According to EAM (force field), the (100) facet of intermetallic Mg2Au2Ag3 (C2/m, No. 12) (8.8 Å thick) has a surface energy of 0.7 J/m².